orthorhombic RuCa₂O₄ [Cmce], under 8 GPa pressure / r²SCAN / unit-cell edge length a 12.39 angstrom / b-axis lattice constant 5.191 angstrom / lattice constant c 5.193 angstrom / density 4.876 g cm⁻³ / mean NN distance 2.042 angstrom / shortest O–X distance (X in the first shell) 1.907 angstrom
tetragonal Ga₂Cu₂La [P4/nmm], lattice fixed to that of SrCu₂Ga₂ / GGA-PBEsol / mean NN distance 2.633 angstrom / mean distance d_avg of the 16 nearest atoms from the La site 3.278 angstrom